DFT results

stepped Si(001)-(2×1) with rebonded SB steps, H-terminated except at the reaction site, reaction GeH4(g) → GeH3* + H* (dissociative adsorption) at the two atoms of the upper terrace's last dimer (bare Si and bare Si), 4.73 nm² cell by HSE06-D3(BJ)//r2SCAN+rVV10 with a CCSD(T) cluster correction (remark: r2SCAN+rVV10 missed its lab check on barriers) => Ea (relative to the adsorbed state) 0.35 eV, apparent barrier referenced to separated reactants 0.27 eV, energy barrier of the reverse step 2.61 eV, overall energy barrier (largest rise from any state to a later one) 0.35 eV
hydroxylated (101) surface of α-cristobalite SiO2 with 4.9 single silanol groups nm⁻², etch step (*NH)(*O)2SiF + HF(g) + H2O(g) → (*O)2SiF2···*NH2 + H2O(g) (HF adding across the Si-N back bond, with H2O as the proton's relay; NH in place of one of the site's O neighbours), 1.63 nm² cell by rev-vdW-DF2//r2SCAN+rVV10 (remark: r2SCAN+rVV10 missed its lab check on barriers) => activation energy Ea, referenced to the adsorbed state 0.91 eV, energy of the TS referenced to the separated reactants -0.24 eV, reverse barrier height referenced to the adsorbed products 0.64 eV